Calculated properties

GGA-PBE predicts that ordered Zr0.4Ti0.6N (C2/m) (ε_biax = +1.5% in the (001) plane) has a unit-cell edge length a of 10.49 Å, a b-axis length of 3.155 Å, a unit-cell parameter c of 7.601 Å, a D_calc of 6.033 g cm⁻³, a mean distance to the closest neighbouring atom of 2.148 Å and a minimum first-shell coordination distance d_min of Ti of 2.126 Å.